Calculated properties

Ag2Mn3S6 (space group C2/m) / r2SCAN meta-GGA / logarithmic volume derivative of the magnetic moment: 0.06 / incompressibility K: 42.2 GPa
LiCr3Cl8 (space group R-3m) / r2SCAN+U+rVV10 / logarithmic volume derivative of the magnetic moment: 0.02 / incompressibility K: 21.2 GPa
Ni4Ir3 (space group I4/mmm) / r2SCAN meta-GGA / logarithmic volume derivative of the magnetic moment: 2.20 / incompressibility K: 251 GPa
LaMnIrSi2 (space group I-4m2) / r2SCAN meta-GGA / logarithmic volume derivative of the magnetic moment: 0.77 / incompressibility K: 128 GPa
NbV5Mo2 (space group I4/mmm) / r2SCAN meta-GGA / logarithmic volume derivative of the magnetic moment: 7.08 / incompressibility K: 184 GPa
Ba2CaAsO6 (space group Fm-3m) / r2SCAN meta-GGA / logarithmic volume derivative of the magnetic moment: 0.21 / incompressibility K: 121 GPa
CrTi4Te8 (space group C2/m) / r2SCAN+rVV10 / logarithmic volume derivative of the magnetic moment: 0.49 / incompressibility K: 44.2 GPa
La10Ga5Cl4 (space group I4/mcm) / r2SCAN+rVV10 / logarithmic volume derivative of the magnetic moment: 5.48 / incompressibility K: 48.3 GPa
SrEuZn2O2S2 (space group P3m1) / r2SCAN meta-GGA / logarithmic volume derivative of the magnetic moment: -0.03 / incompressibility K: 69.4 GPa
Ba2MgZn4Al3 (space group P-4m2) / r2SCAN meta-GGA / logarithmic volume derivative of the magnetic moment: -0.64 / incompressibility K: 48.0 GPa
Fe3PdN (space group Pm-3m) / r2SCAN meta-GGA / logarithmic volume derivative of the magnetic moment: 0.52 / incompressibility K: 201 GPa
CaCrCuAs2 (space group I-4m2) / r2SCAN meta-GGA / logarithmic volume derivative of the magnetic moment: 0.44 / incompressibility K: 61.2 GPa